First-principles data

When Ra₂ScSbO₆ (space group Fm3̄m, No. 225) is calculated with r2SCAN, the ΔHf is -2.91 eV/atom.